DFT results

At the r²SCAN+U level, GaCrF4 in C2/c, no. 15 shows a number of electrons in occupied 2p states per F atom of 5.6 and a centre of gravity of the occupied F 2p states with respect to the top of the valence band of -5.25 eV. At the HSE06 level, BaSn2Te3 in P-3m1 shows a theoretical energy band gap of 1.12 eV. According to r²SCAN+rVV10, Sn-119 Mossbauer data on SrPb2SnBr8 in P2/m, no. 10 has an isomeric shift of Sn referred to CaSnO3 or SnO2 of 4.21 mm/s, a Sn Mössbauer ΔEQ of 0.15 mm/s, an EFG Vzz (Sn) of -1.64 ×10²¹ V/m² and an electric field gradient asymmetry η at the tin nucleus of 0.64. According to r2SCAN, Ca6InSi2 in Immm, no. 71 has a μ_0M_s of 0.066 T and a spin polarization at the Fermi level of 76 %.